Simulation summary

| Compound | Space group | Case | Method | Remark | Result |
|---|---|---|---|---|---|
| a-SiO₂ with a surface OH coverage of 4.1 per nm² | - | tricarbonyl(1,3-cyclohexadiene)ruthenium adsorbed on a full inhibitor layer of butylphosphonic acid (bound by BuPO3H2 + OH* → PC4H10O3* + H2O; 3.4 per nm²), less one molecule per cell,, 1.45 nm² supercell | rev-vdW-DF2//r2SCAN+rVV10 | not checked against measurements; one patch of a glass that a learned potential made; the slab has a lower form | molecular adsorption energy (negative if bound) -0.72 eV |
| polar o-HfO₂ with 12.5% of the cations replaced by Al and 3.12% of the O sites left vacant as compensation | - | biaxially strained (+2%) (001) film, one Hf₂₈Al₄O₆₂ special quasi-random supercell, monodomain state, direction 1 the long axis and direction 3 the polar axis, with P measured from fluorite | DFT (LDA) | not checked against measurements; a more distorted form of the stress-free polar phase is lower | piezoelectric constant e33 -2.28 C/m²; piezoelectric constant e31 -1.81 C/m²; piezoelectric constant e32 -1.18 C/m²; piezoelectric constant e15 -0.15 C/m²; piezoelectric constant e24 0.54 C/m² |
| Mo in place of one Pd atom in the top plane of the Pd(111) surface | - | - | BEEF-vdW on rescaled rev-vdW-DF2 geometries | the same calculation in rev-vdW-DF2 missed its lab check on pure metals | substitution energy (Mo taken from solid Mo, Pd returned to solid Pd) -0.18 eV; segregation energy (from the like site 4.5 Å deep, negative if this site is favored) 0.83 eV |
| zinc-blende ZnSe | No. 216 | substitutional tin on the zinc site (Sn_Zn), q = +2, defect density 1×10²⁰ cm⁻³, without phonon-carrier scattering | r2SCAN + T-matrix and Boltzmann transport | this method missed its lab check on dopants that give free carriers; the defect's scattering is probably a little low; the change in the bonds probably reaches beyond the atoms calculated | lattice thermal conductivity at 300 K (free paths limited by boundaries to 20 nm) 3.48 W/(m K); lattice thermal conductivity at 300 K (free paths limited by boundaries to 100 nm) 6.67 W/(m K); lattice thermal conductivity at 300 K (free paths limited by boundaries to 1000 nm) 11.1 W/(m K) |
| gas-phase reaction Si(OMe)3(OiPr) → Si(OMe)2(OiPr) + OMe | - | - | CCSD(T)//PBE0-D3(BJ) | not checked against measurements | bond dissociation enthalpy at 298 K 525.9 kJ/mol |
| individual Co ad-atom on Co(0001) whose topmost layer has one in four atoms replaced by Zn | - | - | transition-state theory on RPBE | not checked against measurements; the added element's arrangement is assumed | rate per path of hopping in the easiest direction (25 °C) 0.23 s⁻¹; rate per path of hopping in the easiest direction (100 °C) 100 s⁻¹; rate per path of hopping in the easiest direction (250 °C) 110000 s⁻¹; rate per path of hopping in the easiest direction (400 °C) 5.1e+06 s⁻¹ |
| additional molybdenum atom in the amorphous HfAl₂O₅ matrix | - | charge q = +5, EF − E_VBM = Eg/2, mean of the per-cell minimum-energy sites | DFT (r2SCAN) | not checked against measurements; a learned potential made the glass | solution energy (against bulk Mo) 3.46 eV; solution energy (against a free Mo atom) -2.16 eV |
| [Ga(H₂O)₆]^3+ + NCS^- <=> [Ga(NCS)(H₂O)₅]^2+ + H₂O (aqueous) | - | ligand, in any protonation state: thiocyanate | LC-ωPBE-D3(BJ)/SMD//B3LYP-D4 with no outer waters | the same calculation in ωB97M-V/SMD missed its lab check; the method's mean absolute error on like measurements is 8.8 log units | log10 of the binding constant at 25 °C 10.0 |
| hydroxylated (111) surface of MgO with a bridging OH coverage of 13.1 nm⁻² | - | Cl atom (bonded to Ti; accepting an H bond from O; one of 4 alike) of intact adsorbed TiCl4, areal coverage of 1.09 per square nanometer | r2SCAN+rVV10 | a bond of the surface opens | bond length Cl-Ti 2.31 Å; hydrogen-bond length from H to its acceptor (accepted from O) 2.13 Å; height above the adsorbate-free surface's top heavy atom 2.9 Å |
| amorphous In-Ga-Zn-O (In:Ga:Zn = 10:1:1) | - | O atom (bonded to 3 In and 1 Zn; 3.37 Å from the defect) at an O vacancy (charge +2; the missing O was bonded to 3 In and 1 Zn; nearest metals In at 2.5 Å, In at 2.5 Å, In at 2.6 Å, Zn at 2.7 Å and In at 3.3 Å) | LAK on r2SCAN geometries | such values missed their lab check; a learned potential made the glass | quadrupole coupling C_Q of ¹⁷O -1.94 MHz |
| the aqueous cleavage of the Si-Si bond of Si(OSiH3)2(SiH3)-SiH3 (a cluster model of silicon under its native oxide) by HF | - | 3 further explicit waters, etchant at 1 mol/L, associative path | PBE0-D3(BJ)/SMD//B3LYP-D4 | this method missed its lab check | Gibbs energy barrier at 25 °C (largest rise from the reactants or any minimum reached first) 83.8 kJ/mol; log10 of the Eyring rate per bond in s⁻¹ (25 °C, 1 mol/L of etchant) -1.9 |
| formation of the YCl₂(AsH₃)⁺/Cl⁻ ion pair in electron collisions with free YCl₃(AsH₃) molecules | - | - | ωB97M-V//ωB97X-D3(BJ) | not checked against measurements | thermochemical threshold energy at 0 K 7.74 eV |
| Si₃Ge in the P-4m2 structure with 12.5% N occupancy of the Ge sublattice (1.5×10²¹ cm⁻³) | - | ordered alloy, periodic array of neutral dopants, at the undoped r2SCAN lattice, site symmetry m, no spin-orbit coupling | LAK on r2SCAN geometries | not checked against measurements; another form is close in energy, and other methods may prefer it | energy of the conduction valley at 0.33 of the way from Γ to Z relative to the band edge (undoped host) 0.156 eV; change on doping in the energy of the conduction valley at 0.33 of the way from Γ to Z relative to the band edge 0.047 eV |
| an extra Bi atom in amorphous Al2O3 | - | charge +2, Fermi level at mid-gap, mean over cells' lowest sites | DD-PBE0 on r2SCAN geometries | not checked against measurements; a learned potential made the glass | solution energy (against a free Bi atom) 0.32 eV |
| Ti vacancy on the Si/Ti-terminated (001) surface of FeB-type TiSi | - | lowest-energy termination, no surface reconstruction | RPBE + transition-state theory with r2SCAN vibrations | the same calculation in r2SCAN missed its lab check on pure metals' adatoms; uses lower magnetic states in which it wasn't relaxed; this ideal face wouldn't be stable in equilibrium | log10 of the defect's own diffusion coefficient in cm²/s at 300 °C (along [010]) -16.0; log10 of the surface mass-transport diffusivity δD in cm³/s at 100 °C (along [010], stoichiometric crystal) -41.3; log10 of the surface mass-transport diffusivity δD in cm³/s at 300 °C (along [010], stoichiometric crystal) -29.9; log10 of the surface mass-transport diffusivity δD in cm³/s at 400 °C (along [010], stoichiometric crystal) -26.8 |
| bare AlN(10-10) slab | - | etch step COF2(g) → COF (on 1 Al and 1 N) + F (on 1 Al) (COF2 breaking its C-F bond), 0.93 nm² surface cell | HSE06-D3(BJ)//r2SCAN+rVV10 | not checked against measurements | reaction energy (from the separated reactants to the product) -5.04 eV |